Within r2SCAN, monoclinic Rb3CuO2 (No. 14) is found to have a formation energy of -1.14 eV/atom.
Within r2SCAN, Ba5(BO3)3F (Pnma) is found to have a formation energy of -3.14 eV/atom.
NdMn12 (I-4m2) was studied in r2SCAN, where its formation energy equals -0.01 eV/atom.
Within r2SCAN, Ti3Cu4Al2 (P63/mcm) is found to have a formation energy of -0.23 eV/atom.
rhombohedral Ba3SeO6 (No. 148) was studied in HSE06, where its formation energy equals -2.06 eV/atom.
monoclinic Ba2SrTeO6 (No. 12) was studied in HSE06, where its formation energy equals -2.37 eV/atom.
Within r²SCAN+U, Ca8La8Fe8Sn7SiO48 (P1) is found to have a formation energy of -2.72 eV/atom.
Within r2SCAN, monoclinic K2B2Se7 (No. 15) is found to have a formation energy of -0.61 eV/atom.